First-principles data

r2SCAN meta-GGA predicts that an O atom (bonded to 2 Ga at 1.81 to 1.83 Å) in amorphous Ga2O3 (defect-free, quenched sample 5) (remark: such values missed their lab check; a learned potential made the glass; the sign means little, as η is near 1) has a ¹⁷O QCC (C_Q) of 4.87 MHz and an electric field gradient asymmetry parameter of 0.92. r2SCAN meta-GGA gives an O atom (bonded to 2 Ga and 1 Zn; 2.45 Å from the defect) at interstitial H (charge -1; as a hydroxyl; nearest metals Ga at 2.3 Å, Ga at 2.3 Å, Zn at 2.8 Å, Zn at 3.0 Å and In at 3.0 Å) in amorphous oxide with a metal composition of In:Ga:Zn = 1:2:1 (remark: not checked against measurements; a learned potential made the glass; metals trap two of the electrons, and in HSE06 such forms are almost never as stable as charge +1; includes a lasting rearrangement of the glass; without the cell's charged background, about 0.2 eV higher per unit of positive charge; with the core hole its sign may differ) an initial-state O 1s core-level shift (CLS) from the mean O binding energy in the defect-free film of -0.49 eV and an initial-state ΔBE(O 1s) vs. the same atom without the defect of -0.32 eV. rev-vdW-DF2 + harmonic transition-state theory gives inward diffusion of F at the Ru/Si-terminated CsCl-type RuSi(110) surface (1.4 F atoms/nm², from its most stable site on the surface to that up to 2.15 Å deep) (remark: not checked against measurements; the shallow and deep sites lie at nearly one depth; rough, as the saddle is mainly a motion of other atoms; the saddle leads to a state with a displaced host atom) a log10 of the rate coefficient in 1/s at 200 °C of -42.7, a log10 of the rate coefficient in 1/s at 300 °C of -33.1 and a log10 of the rate coefficient in 1/s at 400 °C of -26.4. HSE06 ΔSCF on r2SCAN+rVV10 geometries gives a Cl atom (bonded to Al; accepting an H bond from N; one of 3 alike) of intact adsorbed AlCl3 on β-Si3N4(10-10) slab terminated by 4.5 NH2 and 4.5 NH per square nanometer of surface (at a coverage of 0.76/nm²) (remark: not checked against measurements) a ΔBE(Cl 2p3/2) vs. Cl bonded to Al in AlCl3(g) of -4.01 eV. rev-vdW-DF2 gives the band of the Ge-H stretch of GeH bonded to Ge and two Si (one mode per cell) at the reacting site before the step O-H* + SiMe3(NMe2) → O-SiMe3* + HNMe2 on Si0.5Ge0.5(100) bearing OH at the Si end and H at the Ge end of each dimer, zigzagging along the dimer row (in-plane cell area of 1.2 nm²) (remark: not checked against measurements; one random arrangement of the alloy) an IR intensity per cell with the field normal to the surface of 25 km/mol. LAK ΔSCF on r2SCAN geometries predicts that a Ga atom (with a share of the trapped electrons; neighbours O at 1.91, 1.92 and 1.95 Å; nearest metal Zn at 2.41 Å; 1.73 Å from the defect) at an O vacancy holding one H (charge -1; as H on metal; the missing O was bonded to 2 Ga and 1 Zn; nearest metals Zn at 1.6 Å, Ga at 1.7 Å, Ga at 1.9 Å, Ga at 3.2 Å and Ga at 3.2 Å) in amorphous oxide with a metal composition of In:Ga:Zn = 1:4:1 (remark: not checked against measurements; a learned potential made the glass; metals trap two of the electrons, and in HSE06 such forms are almost never as stable as charge +1; without the cell's charged background, about 0.2 eV higher per unit of positive charge) has a Ga 2p core-level binding energy shift relative to the Ga average in the defect-free film of -0.45 eV. HSE06 hybrid DFT gives Fe on Zr's site in monoclinic ZrO2 [P21/c] (net spin 4 μB at charge 0 and 5 μB at charge -1) (remark: the spin is unsure) a ΔQ in the one-dimensional configuration coordinate diagram (0/-1) of 2.46 amu^½ Å and a largest atom displacement on changing charge state, 0/-1 of 0.24 angstrom. PBEsol on HSE06 geometries gives N replacing O adjacent to N replacing O in cubic indium(III) oxide (charge +2, spin 1, about C2 symmetry, nucleus: In with 6 O at 2.12 to 2.23 Å, 4.83 Å from the atom with the most spin, mean of 2 alike) (remark: the isotropic part lacks core polarization) a ¹¹⁵In isotropic hyperfine constant of 14.6 MHz and a b(¹¹⁵In) (A∥ = a + 2b) of 0.69 MHz. r2SCAN-D4/SMD//B3LYP-D4 with no outer waters and a literature proton hydration energy predicts that the aqueous equilibrium [As(C6H4O2)(OH)4]⁻ ⇌ [AsO3(C6H5O2)]²⁻ + H2O + H⁺ (ligand, in any protonation state: catecholate) (remark: the same calculation in ωB97M-V/SMD missed its lab check; the method's mean absolute error on like measurements is 4.0 log units) has a negative base-10 logarithm of the acid dissociation constant at 25 °C of 14.2. HSE06-D3//r2SCAN+rVV10 gives InMe3 adsorbed on bare anatase TiO2(001) (adsorbed without dissociation, 0.78/nm²) (remark: not checked against measurements; partly dissociated, with a bond stretched by over 18%; the real surface's reconstruction is left out; the surface is metastable, as it has a lower form; at best metastable, as a reacted form is lower in r2SCAN+rVV10; a bond of the surface opens) an E_ads (negative for stable adsorption) of -2.09 eV. r2SCAN+rVV10 predicts that the etch step ClF3(g) → ClF (on 1 O) + 2 F (each on 1 W) (ClF3 breaking its Cl-F bond) on bare (001) surface of monoclinic WO3 (surface area of 1.08 nm² per cell) has a ZPE correction to the reaction energy (separated reactants → product) of 0.04 eV. HSE06 hybrid DFT gives a substitutional N dopant adjacent to a substitutional B dopant in germanium (total magnetization (μB): 0 for q = 0, 1 for q = -1) (remark: the pair isn't bound at some charges; such barriers missed their lab check, and real ones can be far lower) a nonradiative electron capture barrier in the Marcus approximation, charge state 0 before capture of 0.05 eV and a ΔE_b for h⁺ capture (Marcus), initial charge state -1 of 0.97 eV. HISS gives Hf on Si's site near the interface of orthorhombic Hf0.5Zr0.5O2(100) on amorphous SiO2 (2.1 Å into the amorphous SiO2 from interface 2, at a site bonded to 4 O, Fermi level at the VBM of orthorhombic Hf0.5Zr0.5O2, against hcp Hf and Si) (remark: one site in one model; includes a wider rearrangement of the stack; not converged with the cell's size; its depth differs with its charge; a hybrid's energy for a metal is a doubtful reference; not checked against measurements) a formation energy of the defect with charge q = +4 of -9.35 eV and a formation energy of the defect with charge q = +3 of -7.13 eV. PBEsol ΔSCF on r2SCAN geometries gives Ti on Si's site next to a vacancy of C in 4H-SiC [P63mc] (4H polytype, charge -2, on the C site with 4 Si at 1.88 to 1.90 Å and the Si site with 4 C at 1.88 to 1.89 Å, atom: C with 3 Si at 1.85 to 1.86 Å and 1 Ti at 2.19 Å, 2.2 Å from the defect) (remark: such values missed their lab check) a C 1s core-level shift relative to the same site in the perfect crystal of -1.30 eV and a ΔE_B(C 1s) relative to the perfect-crystal C site average of -1.27 eV. PBEsol on r2SCAN+rVV10 geometries predicts that a free-standing (100) film of 6 cation layers cut from polar orthorhombic (Pca21) Hf0.5Zr0.5O2 (polar axis c, Hf and Zr in alternate planes, 1×2 cell, bare, doped with 2 Sc for Hf and 1 O vacancy per 51 Å² cell, dopants in the middle layers) (remark: not checked against measurements; the doped film is only metastable; includes a rearrangement of a face; its sign can depend on which middle layer the dopants took) has a change in the vacuum-level step ΔE_vac due to doping (high-E_vac minus low-E_vac surface, labeled before doping) of -0.22 eV. HISS predicts that an H interstitial defect near the Al2SiO5–GaN(0001) interface (2.8 Å into amorphous Al2SiO5 from interface 2, N face (000-1) of GaN against Al2SiO5, bonded to 1 O at charge +1 and to 1 Al at charge -1) (remark: one site in one model; a metastable level in HSE06; its depth differs with its charge; the same calculation in HSE06 missed its lab check) has a (0/-1) charge transition level above the VBM of GaN of 1.22 eV. r2SCAN-D4/SMD//B3LYP-D4 predicts that the aqueous cleavage of the Si-Si bond of SiH2(OH)-SiH3 (a cluster model of silicon) by water (helped by NH3) (3 further explicit waters, etchant at 1 mol/L, associative path) (remark: this method missed its lab check) has a ΔG of the product complex vs. separated reactants (25 °C) of -90.1 kJ mol⁻¹. HSE06 hybrid DFT predicts that Si replacing Al adjacent to Hf replacing Al in aluminum nitride (lowest-energy configuration for each charge state) (remark: its two charges lie on unlike sites or axes; not checked against measurements) has an E(0/-) - E_VBM of 4.90 eV, a dε(0/-1)/dP, referenced to the VBM of 28 meV/GPa and a pressure coefficient of the depth of the (0/-1) charge transition level below the conduction band edge of 16 meV/GPa. DFT (PBEsol) predicts that the band of the symmetric C-H stretch of CH3 bonded to N (one mode per cell) at the reacting site after the step O-HfCl3* + MeNH2 → O-HfCl2(NHMe)* + HCl (earlier: HfCl4 binds at O-H and loses Cl as HCl) on (101)-oriented alpha-cristobalite SiO2 with 4.9 Q3 Si-OH surface sites per nm² (in-plane cell area of 1.6 nm²) (remark: not checked against measurements; another conformer than in r2SCAN+rVV10; the product may have lower forms; rough, from few k-points) has a per-cell infrared absorption intensity summed over x and y in the surface plane of 72 km/mol. HSE06 on r2SCAN geometries gives an interstitial W in p-OSG (SiCOH), CH3/Si = 2/3 (+1 charge state, average over supercells) (remark: not checked against measurements; the glass is a bond-switching model; a saddle is unconfirmed; an electronic state is unsure; a lower path may be missing) an E_m for migration 10 Å away from the lowest-energy site of 2.58 eV. harmonic transition-state theory on optB88-vdW//rev-vdW-DF2 predicts that the reaction cyclo[CCH2CHCHCHCHCH2CH]* → cyclo[CCCH2CHCHCHCHCH2]* + H* on Al/Cu-terminated θ-CuAl2(101) (remark: the same calculation in rev-vdW-DF2 missed its lab check on barriers) has a lg(k_rev/s⁻¹) at 300 °C, site-normalised, unit coverages of 5.2. optB86b-vdW on r2SCAN geometries gives vacancy-assisted Cd migration in TiRu [Pm-3m] (Ti-site substitutional–vacancy pair, vacancy also on the Ti site) (remark: not checked against measurements; an upper bound; activation energies built on it missed their lab check) a migration barrier in all three dimensions of 2.51 eV and a highest saddle-point energy for solute jumps, relative to the most stable solute–vacancy pair of 2.23 eV. rev-vdW-DF2//r2SCAN+rVV10 gives the reaction O-H* + Cu(hfac)2 → O-Cu(hfac)* + Hhfac (first ligand exchange) on hydroxylated monoclinic HfO2(-111) surface with terminal and bridging OH densities of 2.3 and 2.3 nm⁻², respectively (A = 1.31 nm² per surface cell) (remark: not checked against measurements) a reaction energy ΔE, separated reactants → separated products of -0.08 eV, an overall reaction energy at the best site found, separated reactants to separated products of -0.13 eV, a reaction energy to the adsorbed product state, referenced to the separated reactants, before desorption of -0.96 eV and an energy needed to release the adsorbed product into the gas phase of 0.88 eV. RPBE//r2SCAN+rVV10 predicts that the reaction GeH4(g) → GeH3* + H* (dissociative adsorption; GeH3 goes to the In atom and H to the P atom) at two bonded surface atoms (bare In and bare P) on bare InP(110) (A = 1.47 nm² per surface cell) (remark: r2SCAN+rVV10 missed its lab check on barriers) has a transition-state energy relative to the adsorbed state of 1.28 eV, an E_TS relative to separated reactants of 1.38 eV, an activation energy for the back reaction of 1.24 eV and an overall energy barrier (largest rise from any state to a later one) of 1.38 eV. r2SCAN meta-GGA predicts that an O atom (bonded to 1 In and 2 Ga; 2.70 Å from the defect) at an O vacancy holding one H (charge +1; as H on metal; the missing O was bonded to 2 In and 2 Ga; nearest metals Ga at 1.9 Å, In at 2.3 Å, Ga at 2.5 Å, In at 2.8 Å and Ga at 3.6 Å) in amorphous oxide with a metal composition of In:Ga:Zn = 2:3:1 (remark: not checked against measurements; a learned potential made the glass; without the cell's charged background, about 0.2 eV higher per unit of positive charge; with the core hole its sign may differ) has an initial-state O 1s core-level shift (CLS) from the mean O binding energy in the defect-free film of 0.48 eV and an initial-state ΔBE(O 1s) vs. the same atom without the defect of 0.11 eV. BEEF-vdW on rescaled rev-vdW-DF2 geometries predicts that Ir_Si in NiSi(010) (Ni/Si-terminated, site depth 1.6 Å) (b < a < c setting) (remark: the same calculation in rev-vdW-DF2 missed its lab check on pure metals; a host atom moved far off its site; metastable, as a structure with a displaced host atom lies lower) has a ΔE_sub (Ir from Ir(s), Si to Si(s)) of 0.63 eV and a ΔE_seg (this site minus the equivalent site at 5.0 Å depth) of -1.53 eV. HSE06 on r2SCAN geometries predicts that an In atom (bonded to 5 O at 2.06 to 2.60 Å) in amorphous In-Ga oxide (In:Ga = 1:2) (defect-free, quenched sample 4) (remark: such values missed their lab check, which had only other elements; a learned potential made the glass) has an indium-115 quadrupolar coupling C_Q of -201 MHz. RPBE ΔSCF on r2SCAN+rVV10 geometries predicts that an F atom (bonded to Ta of the surface; one of 2 alike) of reacted CF2 (split into C (on N and Ta) and 2 × F (on Ta)) on clean, distorted cubic TaN(100) surface (at a coverage of 0.65/nm²) (remark: not checked against measurements; the thin slab distorts; the surface is metastable, as it has a lower form; the slab is probably too thin, so it may be 0.4 eV off; other products may be lower) has a F 1s BE shift (after adding the work function of the surface without adsorbates, reference: F attached to C in CF2 vapor) of -7.93 eV. r2SCAN+rVV10 gives the reaction Cd(acac)* + F* + Sn(acac)2(g) → Cd(acac)2* + SnF(acac)(g) at a top Cd atom (originally bonded to 7 F) on CdF2(111) surface (surface area of 1.50 nm² per cell) (remark: not checked against measurements) a ΔE_uptake of the ligand of -0.13 eV. RPBE//rev-vdW-DF2 predicts that the reaction Ru(EtCp)(dmpd)* → Ru(dmpd)* + (EtCp)* on Ru(10-15) precovered with 11.8 H per nm² (1.69 nm² cell, dmpd: 2,4-dimethylpentadienyl) (remark: the barrier may be far too high, as the path may not begin at the reactant's lowest pose; DFT didn't follow the whole path; the clean surface's value is doubtful) has a transition-state energy relative to that on the clean surface, both referenced to the gas phase of 3.12 eV. r2SCAN ΔSCF predicts that an In atom (neighbours O at 2.10, 2.16, 2.19 and 2.20 Å; H at 1.80 Å; nearest metal Zn at 3.10 Å; 1.8 Å from the defect) at an O vacancy with one H 3.7 Å away (charge +1; as H on metal; the missing O was bonded to 3 In and 2 Zn; the metals nearest to the vacant site are Zn at 2.2 Å, In at 2.2 Å, In at 2.3 Å, In at 2.5 Å and Zn at 2.5 Å) in amorphous oxide with a metal composition of In:Ga:Zn = 2:1:3 (remark: not checked against measurements; a learned potential made the glass; without the cell's charged background, about 0.2 eV higher per unit of positive charge) has an In 3d core-level binding energy shift relative to the In average in the defect-free film of 0.01 eV. HSE06 hybrid DFT gives Ta replacing Hf adjacent to La replacing Zr in HZO [Pc] (polar orthorhombic phase, Hf and Zr in alternate (001) planes, charge +1, spin 1/2, about C1 symmetry, nucleus: O with 1 O at 2.07 Å, 1 Hf at 2.08 Å, 1 Zr at 2.12 Å and 1 La at 2.32 Å, with the most spin) (remark: a lower, rearranged state exists) a p contribution to the site's PAW-sphere spin magnetisation of 0.457 electrons.